Calculated properties

compound & space group & system & theory & remark & activation energy for migration in the [010] direction [eV] & barrier to migration parallel to the (100) plane [eV] & 3D migration barrier [eV] & highest saddle-point energy along the Li diffusion path relative to bulk Li [eV] \\
\hline
IrSi & Pnma & Li migration by the interstitial mechanism, axes b < a < c & r2SCAN & not checked against measurements & 1.47 & 1.60 & 2.20 & 1.95 \\